DFT results

TiSnS4 (I-4, no. 82); PET-MAD-S 1.6+D3(BJ) (machine-learned potential); E_form -0.89 eV per atom
BN (F-43m), -1.5% uniaxial strain along [111]; DFT (PBEsol); lowest zone-center optical phonon frequency (negative if imaginary) 1050 1/cm; directionally averaged lattice thermal conductivity κL at 300 K 930.2 W m⁻¹ K⁻¹; lattice contribution to the thermal conductivity normal to the c axis at 300 K 910.8 W m⁻¹ K⁻¹; c-axis phonon thermal conductivity κph at T = 300 K 969.0 W m⁻¹ K⁻¹; isotopically pure lattice thermal conductivity κ_pure at 300 K, averaged over x, y and z 1939 W m⁻¹ K⁻¹ [experiment: unstrained BN (cubic, F-43m): thermal conductivity 6 W/(cm K) (polycrystal); unstrained BN (zinc blende, F-43m): thermal conductivity 7.4 W/(cm K) (300 K, highest experimentally achieved)]
NaAlSeS (C2, no. 5); DFT (PBEsol); bulk elastic modulus 22 GPa
Ca2Fe2OS2F2 (I4/mmm, no. 139); PET-OMat-S (machine-learned potential); G_Hill 34.93 GPa; aggregate Young's modulus Y (VRH) 90.24 GPa; elastic stiffness coefficient c11 161.8 GPa; elastic stiffness coefficient c12 66.15 GPa; elastic stiffness coefficient c13 38.01 GPa; elastic stiffness coefficient c33 85.92 GPa
TiCo4Au (F-43m, no. 216); DFT-LDA (remark: doubtful: it includes the strain energy of another functional's geometry); E_form -0.15 eV per atom
Si5CGe4 (I-4m2), +3.6% shear strain between [110] and [001]; HSE03; strain energy per atom 6.267 meV per atom; shearing stress (τ) 2.970 GPa
Zr4InC2S (P-6m2); DFT (PBEsol); electronic density of states near the Fermi level (within about 0.2 eV) 0.252 states/eV per atom; G_Hill 102.8 GPa; aggregate Young's modulus Y (VRH) 250.2 GPa; elastic stiffness coefficient c11 286.1 GPa; elastic stiffness coefficient c12 70.78 GPa; elastic stiffness coefficient c13 87.12 GPa
RbGaGeBrCl5 (P1); PBEsol+D3(BJ) (remark: doubtful: it includes the strain energy of another functional's geometry); excess enthalpy over a mechanical mixture of P312 RbGaGeBr6 and P312 RbGaGeCl6 -2.690 meV per atom
Nb6Cu3Ag (Amm2, no. 38); HSE06 hybrid DFT; E_form 0.07 eV per atom
LiTaO3 (P-1, no. 2); MACE-MPA-0 (machine-learned potential); E_form -2.83 eV per atom [experiment: LiTaO3 (hexagonal, R3c): formation enthalpy -1419.2 kJ/mol (298 K)]
GaAl2BN4 (I-42m), -1% biaxial strain in the (001) plane; r2SCAN meta-GGA; calculated band gap Eg 3.73 eV
NaLiAu2F8 (C2/m), +3.6% biaxial strain in the (001) plane, other dimensions held; HSE06 hybrid DFT; lowest zone-center optical phonon frequency (negative if imaginary) -110.9 1/cm
Bi4Te3O4 (Amm2, no. 38); optB86b-vdW (remark: doubtful: it includes the strain energy of another functional's geometry); E_form -0.86 eV per atom
Ba2La4S5O3 (Cm); DFT (PBEsol); directionally averaged hole effective mass (harmonic mean) 1.420 mₑ; highest Γ-point phonon frequency of the simulation cell 409.2 1/cm
Mg3Ca (Fm-3m); r2SCAN meta-GGA; bulk elastic modulus 32 GPa
SrBiAsO6 (P312, no. 149); DFT (PBEsol); calculated band gap Eg 1.65 eV